At the DFT-r2SCAN level, CaMgRh (space group #189) shows a D(E$_{F}$) of 0.41 per eV per atom. At the DFT-r2SCAN level, In$_{2}$Ga$_{3}$Sn$_{2}$ (space group #2) shows a D(E$_{F}$) of 0.34 per eV per atom. According to DFT-r2SCAN, Y6PtZn5 (space group Cmmm) has a D(E$_{F}$) of 0.69 per eV per atom. According to DFT-r2SCAN, Mg14GaSb (space group Amm2) has a D(E$_{F}$) of 0.33 per eV per atom. According to r2SCAN+rVV10, Sn$_{3}$TeSe$_{6}$ (space group #11) has a D(E$_{F}$) of 0.006 per eV per atom. According to DFT-r2SCAN, CoIn$_{2}$Sn (space group #63) has a D(E$_{F}$) of 0.36 per eV per atom. At the DFT-r2SCAN level, SrY3Ir8 (space group R3m) shows a D(E$_{F}$) of 0.73 per eV per atom. At the r2SCAN+rVV10 level, Hg$_{2}$InBi$_{5}$ (space group #8) shows a D(E$_{F}$) of 0.37 per eV per atom. According to DFT-r2SCAN, Ta6S (space group P-1) has a D(E$_{F}$) of 0.50 per eV per atom. According to DFT-r2SCAN, Fe$_{2}$RhAl$_{3}$ (space group #123) has a D(E$_{F}$) of 0.41 per eV per atom. According to DFT-r2SCAN, Ca4IrIn (space group P-1) has a D(E$_{F}$) of 0.41 per eV per atom. At the DFT-r2SCAN level, GdNi$_{12}$B$_{6}$ (space group #36) shows a D(E$_{F}$) of 0.44 per eV per atom. At the DFT-r2SCAN level, La$_{2}$Ni$_{3}$CuGa$_{4}$ (space group #115) shows a D(E$_{F}$) of 0.73 per eV per atom. At the r2SCAN+rVV10 level, NH$_{4}$InI$_{3}$ (space group #25) shows a D(E$_{F}$) of 0.11 per eV per atom. At the DFT-r2SCAN level, La3MnC3 (space group Cmcm, orthorhombic) shows a D(E$_{F}$) of 0.44 per eV per atom. According to DFT-r2SCAN, Ca$_{2}$Rh$_{2}$Sn (space group #15) has a D(E$_{F}$) of 0.41 per eV per atom. At the DFT-r2SCAN level, CaNi$_{5}$Sb$_{3}$ (space group #63) shows a D(E$_{F}$) of 0.51 per eV per atom. According to r2SCAN+rVV10, Te3Se (space group Cmmm) has a D(E$_{F}$) of 0.57 per eV per atom. At the DFT-r2SCAN level, V$_{4}$GaC$_{2}$P (space group #187) shows a D(E$_{F}$) of 0.50 per eV per atom. According to DFT-r2SCAN, CaNi5Ga7 (space group Imm2) has a D(E$_{F}$) of 0.49 per eV per atom. According to r2SCAN+rVV10, Rb3Pu3SnTe8 (space group R-3m) has a D(E$_{F}$) of 0.63 per eV per atom. According to DFT-r2SCAN, Mn$_{2}$CuAl$_{3}$ (space group #123) has a D(E$_{F}$) of 0.36 per eV per atom. According to DFT-r2SCAN, Zr$_{3}$Ir$_{4}$ (space group #148) has a D(E$_{F}$) of 0.65 per eV per atom. According to DFT-r2SCAN, Ni4PtSn (space group P6/mmm) has a D(E$_{F}$) of 1.14 per eV per atom. At the DFT-r2SCAN level, Y$_{6}$AsP$_{3}$S$_{2}$ (space group #12) shows a D(E$_{F}$) of 0.25 per eV per atom. According to DFT-r2SCAN, HfTa$_{4}$Ru$_{5}$ (space group #123) has a D(E$_{F}$) of 0.68 per eV per atom. According to DFT-r2SCAN, AuSc7S5 (space group Cmcm) has a D(E$_{F}$) of 0.55 per eV per atom. At the DFT-r2SCAN level, Y2Fe17C2 (space group C2/m) shows a D(E$_{F}$) of 0.47 per eV per atom. According to DFT-r2SCAN, Ti$_{2}$CrGe$_{2}$ (space group #127) has a D(E$_{F}$) of 0.67 per eV per atom. According to r2SCAN+U, Ni2O3 (space group Ia-3) has a D(E$_{F}$) of 0.28 per eV per atom. At the DFT-r2SCAN level, W5Mo4 (space group C2/m) shows a D(E$_{F}$) of 0.45 per eV per atom. At the DFT-r2SCAN level, HfTiCoIr (space group #216) shows a D(E$_{F}$) of 0.57 per eV per atom.